Computed values

Q: What does DFT-LDA give for InAlAsBi [P3m1] (on the lattice of InAlAsSb)?
A: The D(E) averaged from about 0.2 eV below to about 0.2 eV above E_F is 0.136 states/eV per atom.

Q: What does PBEsol+SOC give for TiTa2Nb2N5 [I4/mmm] (remark: doubtful)?
A: The D(E) averaged from about 0.2 eV below to about 0.2 eV above E_F is 0.465 states/eV per atom.

Task: estimate the DFT-LDA result for Ag3Sb [Pm-3m] (P = 20 GPa).
Answer: D(E) averaged from about 0.2 eV below to about 0.2 eV above E_F 0.264 states/eV per atom

Task: estimate the PW91 result for a sheet of NbNI.
Answer: D(E) averaged from about 0.2 eV below to about 0.2 eV above E_F 0.850 states/eV per atom

Task: estimate the DFT (PBEsol) result for InGe [I-4m2].
Answer: D(E) averaged from about 0.2 eV below to about 0.2 eV above E_F 0.493 states/eV per atom and average electron speed at the Fermi level 10.34 10⁵ m/s

Task: estimate the rev-vdW-DF2 result for GaCN2 [P63/mmc].
Answer: D(E) averaged from about 0.2 eV below to about 0.2 eV above E_F 0.156 states/eV per atom

Task: estimate the DFT-LDA result for Cd3Cu3P4 [P-42m] (P = 2 GPa) (remark: doubtful).
Answer: D(E) averaged from about 0.2 eV below to about 0.2 eV above E_F 0.453 states/eV per atom

Q: What does DFT (PBEsol) give for PbZn4Se5 [I4/mmm]?
A: The D(E) averaged from about 0.2 eV below to about 0.2 eV above E_F is 0.199 states/eV per atom.

Q: What does r2SCAN meta-GGA give for NbMo [R-3m]?
A: The D(E) averaged from about 0.2 eV below to about 0.2 eV above E_F is 0.829 states/eV per atom, the average electron speed at the Fermi level is 6.115 10⁵ m/s and the energy relative to the Cmm2 phase is 338.1 meV per atom.

Q: What does r2SCAN meta-GGA give for C40 TaSi2 [P6422] (+1.5% uniaxial strain along [1-100])?
A: The D(E) averaged from about 0.2 eV below to about 0.2 eV above E_F is 0.322 states/eV per atom, the E_strain is 3.502 meV per atom and the longitudinal stress in uniaxial tension (+) or compression (−) is 5.126 GPa.

Task: estimate the r2SCAN meta-GGA result for Sr2FeTaO6 [P4/mmm] (-1.6% uniaxial strain along [100]).
Answer: D(E) averaged from about 0.2 eV below to about 0.2 eV above E_F 0.150 states/eV per atom, spin polarization near the Fermi level -68.56 %, maximum atom-resolved spin moment 3.998 Bohr magnetons, E_strain 3.581 meV per atom and longitudinal stress in uniaxial tension (+) or compression (−) -5.540 GPa

Q: What does DFT-LDA give for NiCu2Al [P2/m] (+1.2% equibiaxial strain in (010))?
A: The D(E) averaged from about 0.2 eV below to about 0.2 eV above E_F is 0.430 states/eV per atom, the average electron speed at the Fermi level is 5.479 10⁵ m/s, the E_strain is 2.491 meV per atom and the mean in-plane stress σ_∥ (positive = tensile) is 2.894 GPa.

Q: What does r2SCAN meta-GGA give for CrVO3 [R3c] (sheared by +4.5% between the [1-100] and [11-20] axes)?
A: The D(E) averaged from about 0.2 eV below to about 0.2 eV above E_F is 0.273 states/eV per atom, the spin polarization near the Fermi level is -100 % and the maximum atom-resolved spin moment is 2.277 Bohr magnetons.

Q: What does DFT (PBE) give for CdSn4SeTe4 [Fmm2] (at the lattice parameters of PbSn4SeTe4)?
A: The D(E) averaged from about 0.2 eV below to about 0.2 eV above E_F is 0.123 states/eV per atom.

Task: estimate the r2SCAN meta-GGA result for ordered HfTa0.5Nb0.5C2 [C2/m].
Answer: D(E) averaged from about 0.2 eV below to about 0.2 eV above E_F 0.283 states/eV per atom

Q: What does DFT (PBEsol) give for PbSrRu2O6 [Imm2]?
A: The D(E) averaged from about 0.2 eV below to about 0.2 eV above E_F is 0.574 states/eV per atom, the spin polarization near the Fermi level is -15.88 % and the maximum atom-resolved spin moment is 1.074 Bohr magnetons.

Q: What does RPBE give for ω-Zr [P6/mmm]?
A: The D(E) averaged from about 0.2 eV below to about 0.2 eV above E_F is 0.956 states/eV per atom and the average electron speed at the Fermi level is 3.180 10⁵ m/s.

Q: What does vdW-DF-cx give for HfSiCSn [Pmm2]?
A: The D(E) averaged from about 0.2 eV below to about 0.2 eV above E_F is 0.721 states/eV per atom and the average electron speed at the Fermi level is 3.397 10⁵ m/s.

Q: What does revTPSS give for PbSiAs2 [R3m]?
A: The D(E) averaged from about 0.2 eV below to about 0.2 eV above E_F is 0.448 states/eV per atom and the average electron speed at the Fermi level is 6.856 10⁵ m/s.

Q: What does DFT-LDA give for Ni3Sn2Sb2 [C2/m] (uniaxial [001] strain of -3%)?
A: The D(E) averaged from about 0.2 eV below to about 0.2 eV above E_F is 0.401 states/eV per atom, the E_strain is 6.361 meV per atom and the longitudinal stress in uniaxial tension (+) or compression (−) is -4.043 GPa.

Q: What does r²SCAN+rVV10 give for LaYTi2O6 [P4/mmm] (P = 9 GPa)?
A: The D(E) averaged from about 0.2 eV below to about 0.2 eV above E_F is 0.372 states/eV per atom.

Q: What does LAK give for Pb3Ge5 [Pmm2]?
A: The D(E) averaged from about 0.2 eV below to about 0.2 eV above E_F is 0.148 states/eV per atom.

Q: What does r²SCAN+rVV10 give for Pb2FeTeO6 [Fm-3m] (remark: doubtful)?
A: The D(E) averaged from about 0.2 eV below to about 0.2 eV above E_F is 0.062 states/eV per atom and the spin polarization near the Fermi level is -51.39 %.

Task: estimate the DFT (PBE) result for bcc Ta.
Answer: D(E) averaged from about 0.2 eV below to about 0.2 eV above E_F 1.395 states/eV per atom, polarization-averaged intraband plasma energy 8.722 eV and product of resistivity and electron mean free path, averaged over directions 4.294 10⁻¹⁶ Ω m²
Experiment gives it a plasma energy of 6.2 eV.

Q: What does LAK give for InVO2S2 [Cmmm]?
A: The D(E) averaged from about 0.2 eV below to about 0.2 eV above E_F is 0.270 states/eV per atom.

Q: What does r2SCAN meta-GGA give for a two-dimensional crystal of TaSe2 (at the lattice parameters of MoSe2)?
A: The D(E) averaged from about 0.2 eV below to about 0.2 eV above E_F is 0.862 states/eV per atom.

Task: estimate the DFT (PBEsol) result for Mo2N [I41/amd] (uniaxial [100] strain of +0.75%).
Answer: D(E) averaged from about 0.2 eV below to about 0.2 eV above E_F 0.613 states/eV per atom, E_strain 0.059 meV per atom and longitudinal stress in uniaxial tension (+) or compression (−) 4.690 GPa

Task: estimate the AM05 result for PbZnSe2 [R-3m] (on the lattice of PbZnS2).
Answer: D(E) averaged from about 0.2 eV below to about 0.2 eV above E_F 0.060 states/eV per atom

Q: What does LAK give for Fe2CoNi [Pmmm] (uniaxial [010] strain of -1%)?
A: The D(E) averaged from about 0.2 eV below to about 0.2 eV above E_F is 0.812 states/eV per atom, the average electron speed at the Fermi level is 3.359 10⁵ m/s, the spin polarization near the Fermi level is -69.85 % and the maximum atom-resolved spin moment is 2.916 Bohr magnetons.

Q: What does r2SCAN meta-GGA give for fluorite-type CoSi2 [Fm-3m]?
A: The D(E) averaged from about 0.2 eV below to about 0.2 eV above E_F is 0.313 states/eV per atom and the average electron speed at the Fermi level is 7.999 10⁵ m/s.

Task: estimate the DFT (PBEsol) result for HfTaCN [P4/mmm].
Answer: D(E) averaged from about 0.2 eV below to about 0.2 eV above E_F 0.313 states/eV per atom and average electron speed at the Fermi level 9.085 10⁵ m/s

Task: estimate the DFT-LDA result for PtNiSi2 [Pmc21].
Answer: D(E) averaged from about 0.2 eV below to about 0.2 eV above E_F 0.239 states/eV per atom